formula  space group  functional  result
NbRuRhAu  Pmmm  DFT-r2SCAN  N(EF) 0.71 per eV per atom
Rb3CrF6  Fm-3m, cubic  r2SCAN+U  paramagnetic Curie–Weiss temperature -0.88 K
PtCuAl4  P4/mmm, tetragonal  DFT-r2SCAN  N(EF) including spin-orbit coupling 0.35 per eV per atom; E_coh (SOC) 4.49 eV atom⁻¹
SrMg2FeH8  P-3m1, trigonal  r2SCAN shifted to the HSE06 gap  ordinary-ray index of refraction at a wavelength of 589 nm 1.99; refractive index n in the crystallographic c direction at λ = 589 nm 1.97